Computed values

| Crystal | System | Method | Remark | Result |
|---|---|---|---|---|
| the gas-phase reaction V(NEt2)4 + NH3 → V(NH2)(NEt2)3 + HNEt2 | - | r²SCAN-D4//PBE0-D3(BJ) | not checked against measurements; the barrier from the reactants' complex may be much higher | activation enthalpy at 298 K (one step, from separated reactants) 67.7 kJ/mol |
| amorphous indium gallium zinc oxide with an atomic ratio of In:Ga:Zn = 1:1:2 | 36 Zn atoms, quenched, defect-free, sample ID 3 | r²SCAN | such values missed their lab check; a learned potential made the glass | mean size of the quadrupole coupling C_Q of ⁶⁷Zn (over all) 20.1 MHz; mean size of the quadrupole coupling C_Q of ⁶⁷Zn (over the 28 bonded to 4 O) 20.5 MHz; mean size of the quadrupole coupling C_Q of ⁶⁷Zn (over the 7 bonded to 5 O) 20.1 MHz |
| gaseous di-sec-butylamine (HNsBu2) | C atom (bonded to 3 H and C; the 3rd highest in binding energy of 3 such; one of 2 alike), single molecule in vacuum | RPBE ΔSCF on r²SCAN+rVV10 geometries | - | core-level C 1s binding energy (from the vacuum level, calibrated to one measured line) 290.06 eV; core-level C 1s binding-energy shift (relative to C bonded to 4 H in gaseous CH4) -0.78 eV |
| H interstitial near the amorphous HfO2/monolayer MoS2 interface | 0.3 Å into the monolayer MoS2 from interface 1, bonded to 1 O at charge +1, bonded to 1 Hf at charge -1 | HSE06+D3(BJ) | one site in one model; a metastable level; its depth differs with its charge; this method missed its lab check | transition level above valence band of monolayer MoS2 (0/-1) 1.43 eV; transition level below conduction band of monolayer MoS2 (0/-1) 0.69 eV; transition level above valence band of amorphous HfO2 (0/-1) 2.25 eV; transition level below conduction band of amorphous HfO2 (0/-1) 3.30 eV |
| InGaZnO4 (amorphous, low density, 5.24 g/cm³) | O atom (bonded to 1 In, 1 Ga and 1 Zn; 3.57 Å from the defect) at an O vacancy (charge 0; the missing O was bonded to 1 In and 2 Zn; nearest metals In at 1.7 Å, Zn at 1.7 Å, Zn at 2.9 Å, Ga at 3.1 Å and Ga at 3.3 Å) | LAK on r²SCAN geometries | such values missed their lab check; a learned potential made the glass | quadrupole coupling C_Q of ¹⁷O 2.96 MHz |
| polar o-phase (Pca21) Hf0.5Zr0.5O2(001) with RhAl(110) top and bottom contacts shorted together | ferroelectric: ordered alloy, 8 cation layers, single domain, electrodes: CsCl-type RhAl strained to the ferroelectric, interfaces: abrupt, polarization reference: cubic fluorite | r²SCAN+rVV10 | not checked against measurements | out-of-plane zero-field polarization of the structure in the film's middle (counted from cubic fluorite) 60.7 μC/cm²; electric displacement field in the film's middle 61.8 μC/cm²; out-of-plane strain in the film's middle (relative to the bulk at the same in-plane lattice) -0.3 %; mean out-of-plane polar cation-anion offset in the bulk 0.29 Å |
| SiH2Cl2 + (CH3)2NNH2 → SiHCl2NHN(CH3)2 + H2 (gas-phase protonolysis) | - | ωB97M-V//ωB97X-D3(BJ) | this method missed its lab check on activation energies | activation enthalpy at 298 K (from separated reactants, singlet path) 136.8 kJ/mol |
| a 5-atom Ru cluster on bare NiAl(110) | lowest form found, unreacted with the surface | r²SCAN+rVV10 | this method missed its lab check | binding energy per atom against isolated adatoms (positive if bound) 0.61 eV; energy to detach one atom as an isolated adatom 0.62 eV; energy per atom relative to the bulk metal 1.52 eV; binding energy per atom against free atoms (positive if bound) 5.16 eV; energy to split into adsorbed clusters of 3 and 2 atoms 1.92 eV |
| Si(111), with one OH on each top Si atom | reaction O-H* + SiMe3(NMe2) → O-SiMe3* + HNMe2 (first ligand exchange), 1.15 nm² surface cell | ωB97M-V//r²SCAN+rVV10 | not checked against measurements | adsorption energy before reaction (negative if bound) -0.71 eV; reaction energy (from the separated reactants to the separated products) -0.89 eV; reaction energy (from the separated reactants to the adsorbed products, before desorption) -1.30 eV; desorption energy of the gaseous product 0.42 eV |
| gas-phase electron-impact dissociative ionization AlCl2(NH2) + e⁻ → NH2⁺ + AlCl2 + 2e⁻ | - | PBE0-D3(BJ)//ωB97X-D3(BJ) | not checked against measurements | thermochemical threshold energy at 0 K 15.46 eV |
| loss of one H atom from adsorbed CH3CHCHC to the Co(0001) surface, leaving CH3CCHC* and H* | - | rev-vdW-DF2 | this method missed its lab check | activation barrier from the adsorbed reactant 0.43 eV |
| H_i near the a-Hf0.5Zr0.5O2/a-SiO2 interface | host a-SiO2, depth from interface 1: 1.3 Å, bonded neighbors: 1 O at q = +1, 1 Si at q = -1 | HISS | one site in one model; a metastable level in HSE06; the H stays a proton, with its electrons on the stack's own atoms; its depth differs with its charge; the same calculation in HSE06 missed its lab check | transition level above valence band of amorphous Hf0.5Zr0.5O2 (0/-1) 2.92 eV |